Simulation summary

1. antipolar Pbca-ZrO$_2$ with 6.25% of the host cations replaced by lanthanum and 1.56% of the oxygen sites left vacant to compensate, clamped to the polar phase's (001) plane at -1% biaxial strain, in its own lowest orientation, one quasi-random Zr30La2O63 cell: DFT (PBEsol) (remark: not checked against measurements) smallest of the three pseudocubic lattice parameters 5.025 Å, intermediate edge length of the pseudocubic cell 5.141 Å, longest pseudocubic lattice parameter 5.231 Å
2. gaseous B(O)Me, name: methyloxoboron: G0W0@ωB97X-D3(BJ)//ωB97X-D3(BJ) (remark: not checked against measurements) binding energy of occupied level 5, counted from the highest, with levels of like energy grouped 24.2 eV, binding energy of occupied level 6, counted from the highest, with levels of like energy grouped 29.9 eV
3. amorphous indium gallium zinc oxide with an atomic ratio of In:Ga:Zn = 2:3:1, Ga atom (bonded to 4 O; 2.83 Å from the defect) at interstitial H (charge -1; as H on metal; nearest metals In at 1.8 Å, In at 2.1 Å, Ga at 2.7 Å, Ga at 2.8 Å and In at 3.2 Å): LAK on r²SCAN geometries (remark: such values missed their lab check; a learned potential made the glass; the structure isn't a minimum in HSE06; usually not the lowest form at this charge; includes a lasting rearrangement of the glass) ⁷¹Ga quadrupolar coupling constant C_Q -22.3 MHz
4. gaseous C2F5, name: pentafluoroethyl radical: binary-encounter-Bethe (BEB) theory on G0W0 levels//ωB97X-D3(BJ) (remark: not checked against measurements) total electron-impact ionization cross section at 12 eV 0.0374 Å², total electron-impact ionization cross section at 15 eV 0.139 Å², total electron-impact ionization cross section at 20 eV 0.894 Å², total electron-impact ionization cross section at 30 eV 3.41 Å², total electron-impact ionization cross section at 50 eV 6.49 Å², total electron-impact ionization cross section at 70 eV 7.90 Å²
5. the aqueous cleavage of the Si-O bond of Si(OH)F2-OH by H3PO4 with H3O⁺, 3 further explicit waters, etchant at 1 mol/L, its parts already together, associative path: r²SCAN-D4/SMD//B3LYP-D4 (remark: this method missed its lab check) G(product complex) − G(separated reactants) at 25 °C 24.9 kJ/mol
6. a 4-atom Co cluster on β-Si3N4(10-10) with 4.5 NH2 and 4.5 NH per nm², lowest heaped or upright form: r²SCAN+rVV10 (remark: an atom lies within the surface) shortest Co-Co distance in the cluster 2.21 Å, minimum distance to surface N atoms 1.99 Å, overall charge state of the cluster from Bader charge analysis -0.01 e, net Hirshfeld spin moment of the cluster 8.0 Bohr magnetons, adhesion energy relative to the free cluster frozen in its supported geometry (positive = bound) 3.47 eV
7. copper in Fm-3m, (111) cleavage with Sn replacing Cu atoms at the fracture plane, 18.09 Sn per nm² or 1 per primitive cell of the plane, neutral cell, cut between atomic planes 2.06 Å apart, with Sn on the relaxed surface after cleaving: DFT (r2SCAN) electron work function (of the face with Sn) 3.36 eV
8. reaction Rh(CH2CHCHCH2)(Cp)* → Rh(CH2CHCCH2)(Cp)* + H* on Rh(111) precovered with 12.7 H per nm², 1.57 nm² cell: harmonic transition-state theory on RPBE//rev-vdW-DF2 (remark: the barrier may be too high, as the path starts above the reactants' lowest state; may be too fast, as any rise to the separated fragments isn't counted) log10 of the probability of reaction per impinging gas molecule at 300 °C, provided the layer does not block it -23.0
9. Si(100)-(2×1):F with F–Si–Si–F dimers, F atom (in C4F5; bonded to C; F-C 1.31 Å; one of 4 alike) of reacted hexafluorobutadiene (split into C4F5 (on Si) and F (on Si)), coverage 0.85 per nm²: r²SCAN on r²SCAN+rVV10 geometries (remark: other products may be lower) atoms-in-molecules (AIM) charge on F in the ground state -0.65 e, Bader charge on core-ionised F, counting the hole's positive charge 0.07 e, ΔN$_{Bader}$ of the adsorbate (core-hole state minus ground state, overestimates charge transfer) 0.15, difference between the highest and lowest initial-state F 1s shifts of like atoms 0.70 eV
10. amorphous indium gallium zinc oxide with an atomic ratio of In:Ga:Zn = 3:1:2, O atom (bonded to 1 In, 1 Ga and 1 Zn; to 2 In, 1 Ga and 1 Zn without the defect; 2.90 Å from the defect) at interstitial H (charge -1; as H on metal; nearest metals Zn at 1.7 Å, In at 1.9 Å, In at 2.2 Å, In at 2.8 Å and In at 3.2 Å): LAK on r²SCAN geometries (remark: such values missed their lab check; a learned potential made the glass; usually not the lowest form at this charge) ¹⁷O quadrupole coupling constant (C_Q) 2.49 MHz
11. fluorinated monoclinic HfO2(-111), with 18.3 F per nm², reaction HfBr* + F* + SiBr4(g) → HfBr2* + SiFBr3(g) at a top Hf atom (originally bonded to 6 F; already out on the surface, 6.3 Å from its lattice site), in a rebuilt form of the surface, 1.31 nm² cell: RPBE//r²SCAN+rVV10 (remark: not checked against measurements; the surface has many rebuilt forms, and lower ones may exist; the surface is metastable, as it has a lower form) ligand uptake energy (negative = exothermic) -0.06 eV
12. amorphous Ga-Zn oxide (Ga:Zn = 2:1), O atom (bonded to 2 Ga and 1 Zn; 2.60 Å from the defect) at interstitial H (charge -1; as a hydroxyl; nearest metals Ga at 2.4 Å, Ga at 2.6 Å, Ga at 2.9 Å, Zn at 3.0 Å and Ga at 3.1 Å): LAK on r²SCAN geometries (remark: such values missed their lab check; a learned potential made the glass; metals trap two of the electrons) ¹⁷O quadrupole coupling constant (C_Q) 4.85 MHz
13. amorphous In-Ga mixed oxide with a molar In-to-Ga ratio of 1:2, Ga atom (bonded to 4 O at 1.83 to 1.85 Å), defect-free, quenched sample 7: LAK on r²SCAN geometries (remark: such values missed their lab check; a learned potential made the glass; the sign means little, as η is near 1) ⁷¹Ga quadrupolar coupling constant C_Q -13.6 MHz
14. vanadium disilicide in P6$_2$22, randomly distributed O interstitials, 3.2 per 100 lattice sites, begun with parallel moments, atoms at rest, averaged over directions: PBEsol + Kubo-Greenwood (remark: not checked against measurements; the host has few or slow carriers, so it may be off severalfold; the interstitials may not be on their most stable site; another site could change it twofold or more) spin-resolved residual resistivity for spin aligned with the starting magnetization 270 μΩ-cm, ρ$_0$↓ (↓ = spin antiparallel to the starting moments) 270 μΩ-cm
15. amorphous indium gallium zinc oxide with an atomic ratio of In:Ga:Zn = 1:3:6, Zn atom (bonded to 4 O at 1.86 to 2.21 Å), defect-free, quenched sample 7: LAK on r²SCAN geometries (remark: such values missed their lab check; a learned potential made the glass) C_Q (e²qQ/h) of ⁶⁷Zn 33.8 MHz
16. polar orthorhombic (Pca21) ZrO2 with Y on 12.5% of the cation sites and compensating vacancies on 3.12% of the O sites, (001) film at +2% biaxial strain, one quasi-random Zr28Y4O62 cell, uniform polarization reversal with the polar and spacer layers swapping roles: HSE06 on r²SCAN+rVV10 geometries (remark: not checked against measurements; a more distorted form of the stress-free polar phase is lower) energy barrier for polarization reversal 16.8 meV per formula unit